{"compound": "TlIn2GaTe4", "space_group": "I222", "method": "HSE06 with spin-orbit coupling where it matters, averaged at 300 K, over all directions", "⟨mh*⟩ (HSE06) [m_0]": 0.43}
{"compound": "ZnTe", "space_group": "F-43m", "method": "HSE06 with spin-orbit coupling where it matters, averaged at 300 K, over all directions", "⟨mh*⟩ (HSE06) [m_0]": 0.46, "expt.": "hole mass = 0.65 m_e (298 K)"}